Computed values

[r2SCAN+rVV10] a shorted capacitor of wurtzite Al0.86Sc0.14N (0001) between N-ended MoN(0001) electrodes, 8 cation planes thick, ordered alloy with zigzag chains of the rarer cation, NiAs-type MoN strained to fit the film, abrupt single-domain model, planes counted from the interface that the polarization points away from (remark: not checked against measurements; an electrode reconstructed): out-of-plane polar cation-anion offset in cation plane 1 = 0.46 Å, out-of-plane polar cation-anion offset in cation plane 2 = 0.57 Å, out-of-plane polar cation-anion offset in cation plane 3 = 0.57 Å, out-of-plane polar cation-anion offset in cation plane 4 = 0.57 Å, out-of-plane polar cation-anion offset in cation plane 5 = 0.57 Å, out-of-plane polar cation-anion offset in cation plane 6 = 0.57 Å
[r2SCAN+rVV10] Mo/Ag(111) (single adatom, B step, triangular microfacet) (remark: this method missed its lab check on metal adatoms; the adatom is metastable, as it's lower once it enters or rearranges the surface): adsorption energy at the step's foot, from the free atom (negative if bound) = -2.640 eV
[harmonic transition-state theory on RPBE//rev-vdW-DF2] the reaction Ni(dmap)2* → Ni(dmap)* + dmap* on Ni/Si-terminated NiSi(111) precovered with 3.9 CH3 per nm², 1.54 nm² cell, dmap: 1-dimethylamino-2-propoxide (remark: a bond is so stretched that an adsorbate may be little more than its pieces; the barrier may be far too high, as the path may not begin at the reactant's lowest pose; the saddle has no imaginary mode on a rigid slab; the layer rearranges into a higher form than its reference, and a lower one may exist; DFT didn't follow the whole path; may be too fast, as any rise to the separated fragments isn't counted): log10 of the forward rate constant in s⁻¹ (200 °C) = -10.8, log10 of the forward rate constant in s⁻¹ (300 °C) = -6.8, log10 of the forward rate constant in s⁻¹ (400 °C) = -4.0
[PBEsol on r2SCAN+rVV10 geometries] a free-standing (110) film of 8 cation layers cut from tetragonal (P42/nmc) HfO2, indexed on a 3.6 × 3.6 × 5.2 Å cell, with 2 H2O taken up on each face per 26 Å² cell (remark: the same calculation in r2SCAN+rVV10 missed its lab check; the bare film is only metastable; it may have no barrier to the lower form; only metastable): energy change from the bare film (per H2O taken up, negative if favorable) = -1.721 eV
[PBEsol ΔSCF on r2SCAN+rVV10 geometries] bare (10-10) face of GaN, C atom (bonded to 3 H and C; C-C 1.53 Å; one of 3 alike) of intact adsorbed SiH3(NiPr2), coverage 1.01 per nm² (remark: not checked against measurements; at best metastable, as a reacted form is lower): core-level C 1s binding-energy shift (relative to C bonded to 3 H and C in gaseous SiH3(NiPr2)) = 0.15 eV
[HSE06] indium gallium zinc oxide in P2/m, N_O–Sn_In, with its cations ordered, on the In site with 6 O neighbours at a mean 2.19 Å and the O site with 3 In + 1 Zn neighbours at a mean 2.12 Å, net spin 2 μB at charge +2 and 1 μB at charge +1, in a metastable form at charge +1 (remark: one charge is never the lowest (negative U); the pair isn't bound at some charges): mass-weighted displacement ΔQ between the charge states (+2/+1) = 2.93 amu^½ Å, largest displacement of an atom between the charge states (+2/+1) = 0.15 Å
[r2SCAN molecular dynamics] AlF3, recoiling Al atom, α-AlF3 structure, bonded to 6 F, 176-atom cell at 0 K, kicked along [1 -0.14 -0.86 -0.18], 22° from pointing at a bonded neighbour, on a line that passes 0.5 Å from the F atom 4.1 Å ahead, one trajectory after a recoil of 56.3 eV: number of vacant Al sites left = 0.00, number of vacant F sites left = 1, number of atoms left out of place (interstitial, shifted or on another element's site) = 2, number of atoms that took a like atom's site = 0.00, final distance of the struck atom from its site = 0.3 Å
[HSE06] zinc-blende gallium monophosphide in F-43m, N_P–V_Ga, charge -2, spin 1/2, about C1 symmetry: net spin on all the Ga atoms = 0.10 electrons, net spin on all the N atoms = 0.00 electrons, net spin on all the P atoms = 0.89 electrons
[r2SCAN + transition-state theory with a kT/h prefactor] regular Si–O bond near the nitrided SiO2/Si(001) interface, 0.9 Å into the amorphous SiO2 from interface 1, total charge 0, reaction: among the atoms of Si-O + H2O, a step that breaks O-H and forms Si-O and O-H (remark: one path at one site in one model; a more direct path may be much lower; a higher saddle may be missing; not checked against measurements): log10 of the zero-point-corrected reverse rate per second (at 125 °C) = 6.6, log10 of the zero-point-corrected reverse rate per second (at 400 °C) = 9.4
[HSE06] monoclinic zirconium(IV) oxide in P21/c, Cl_O–V_O, charge +2, spin 1/2, on the O site with 3 Zr at a mean 2.09 Å and the O site with 3 Zr at a mean 2.09 Å, about C1 symmetry, nucleus: O with 4 Zr at 2.08 to 2.33 Å, 5.63 Å from the atom with the most spin: net p spin on the atom (in its PAW sphere) = 0.004 electrons
[DD-RSH-CAM] Al7BN8 in Cm, Ti_i center, an ordered alloy (remark: a lower state may be missing; the guest may have taken a host atom's site; less sure for a partly filled d or f shell; this method missed its lab check): transition level above valence band (+4/+2) = 1.96 eV, transition level below conduction band (+4/+2) = 3.94 eV, transition level above valence band (+2/+1) = 3.28 eV, transition level below conduction band (+2/+1) = 2.61 eV, transition level above valence band (+1/0) = 4.25 eV, transition level below conduction band (+1/0) = 1.64 eV
[r2SCAN] trimolybdenum silicide in Pm-3n, Ni_Mo center: Bader charge of Ni = -0.19 e, magnetic moment of Ni = 0 μB, relaxation volume = -3.3 Å³, shortest Ni-Mo distance = 2.43 Å, shortest Ni-Si distance = 2.66 Å
[r2SCAN+rVV10//rev-vdW-DF2] bond-breaking step HCOOH* → COOH* + hydrogen adatom on molybdenum (110) with a preadsorbed CO density of 7.1 nm⁻², 1.12 nm² cell (remark: not checked against measurements): reaction energy (each species adsorbed separately) = -0.42 eV
[RPBE on r2SCAN geometries] ditantalum carbide in P-3m1, vacancy-mediated Ca diffusion, on Ta's site, paired with a vacancy of Ta (remark: not checked against measurements): solute-vacancy binding energy (positive if they attract) = 1.45 eV
[r2SCAN with a full core hole] amorphous Ga2O3 (a-Ga2O3), O atom (neighbours Ga at 1.83 Å (which has 4 O), Ga at 1.85 Å (5 O), Ga at 1.89 Å (5 O)), defect-free, quenched sample 7, 1 eV broadening, energy scale calibrated to ZnO's measured peak (remark: not checked against measurements; a learned potential made the glass): peak cross-section of the O K-edge absorption (1st of 3 peaks) = 1.03 Mb, peak cross-section of the O K-edge absorption (2nd of 3 peaks) = 0.92 Mb, peak cross-section of the O K-edge absorption (3rd of 3 peaks) = 0.53 Mb
[PBEsol] ZrN in Fm-3m, in compression along [100], other stresses relaxed (remark: not checked against measurements; in r2SCAN an instability sets in before the peak): ideal compressive strength (first peak of the true stress) = 358.2 GPa, engineering compressive strain at the peak stress = 24 %